Computed values

Formula & Functional & Shortest bond from adsorbate Ru to surface Ru [Å] & Shortest bond from adsorbate C to surface Ru [Å] & C-H bond length within the adsorbate [Å] & Longest Ru-C bond length within the adsorbate [Å] & Longest C-C bond length within the adsorbate [Å] \\
\hline
Ru(CH$_{2}$CHCHCH$_{2}$)/Ru(0001) & rev-vdW-DF2 & 2.33 & 2.21 & 1.14 & 2.27 & 1.48 \\